Computed values

gaseous Zr(MeCp), name: (methylcyclopentadienyl)zirconium | r2SCAN-D4//ωB97X-D3(BJ) (remark: the doublet is spin-contaminated, so the true gap may differ much; a ground state's spin is unsure) | electronic energy of the doublet relative to the quartet 0.19 eV
gaseous ZrCl, name: zirconium monochloride | ωB97M-V//ωB97X-D3(BJ) (remark: a ground state's spin is unsure) | electronic energy of the doublet relative to the quartet 0.00 eV
gaseous TiBr2⁻, quartet, anion of: titanium dibromide | r2SCAN-D4//ωB97X-D3(BJ) (remark: a ground state's spin is unsure) | electronic energy of the doublet relative to the quartet 0.27 eV
gaseous TaFCl, name: chlorofluorotantalum | B2GP-PLYP-D3(BJ)//ωB97X-D3(BJ) (remark: the doublet is spin-contaminated, so the true gap may differ much; a ground state's spin is unsure) | electronic energy of the doublet relative to the quartet 0.15 eV
gaseous Mo(O)Me, name: methyloxomolybdenum | r2SCAN-D4//ωB97X-D3(BJ) (remark: the doublet is spin-contaminated, so the true gap may differ much) | electronic energy of the doublet relative to the quartet 0.47 eV
gaseous MoCl3(PMe3)2, name: trichlorobis(trimethylphosphine)molybdenum | ωB97M-V//ωB97X-D3(BJ) | electronic energy of the doublet relative to the quartet 0.27 eV
gaseous RuF(OH)⁺, quartet, cation of: fluoro(hydroxo)ruthenium | PBE0-D3(BJ)//ωB97X-D3(BJ) (remark: a ground state's spin is unsure) | electronic energy of the doublet relative to the quartet 0.27 eV | electronic energy of the sextet relative to the quartet 0.22 eV
gaseous TaCl3⁻, quartet, anion of: tantalum trichloride | ωB97M-V//ωB97X-D3(BJ) (remark: a ground state's spin is unsure) | electronic energy of the doublet relative to the quartet 0.10 eV
gaseous TaHCl, name: chlorohydridotantalum | B2GP-PLYP-D3(BJ)//ωB97X-D3(BJ) (remark: the doublet is spin-contaminated, so the true gap may differ much; a ground state's spin is unsure) | electronic energy of the doublet relative to the quartet 0.16 eV
gaseous NbMe⁺, quartet, cation of: methylniobium | ωB97M-V//ωB97X-D3(BJ) (remark: the doublet is spin-contaminated, so the true gap may differ much) | electronic energy of the doublet relative to the quartet 0.53 eV
gaseous IrF2Cl⁺, quartet, cation of: chlorodifluoroiridium | PBE0-D3(BJ)//ωB97X-D3(BJ) (remark: a ground state's spin is unsure) | electronic energy of the doublet relative to the quartet 0.12 eV
gaseous PtS⁺, quartet, cation of: platinum monosulfide | B2GP-PLYP-D3(BJ)//ωB97X-D3(BJ) (remark: the doublet is spin-contaminated, so the true gap may differ much) | electronic energy of the doublet relative to the quartet 0.17 eV